Computed values

PBEsol gives A15 vanadium-gallium (Pm-3n, No. 223) a mean atomic volume of 13 Å³ per atom.